Calculated properties

compound & theory & remark & out-of-plane static permittivity of the film's bulk crystal & bulk electronic dielectric constant of the film material normal to the interface \\
\hline
rhombohedral alumina(01-12)/tetragonal molybdenum dioxide (001) interface & r2SCAN+rVV10 & this method missed its lab check & 9.78 & 3.11 \\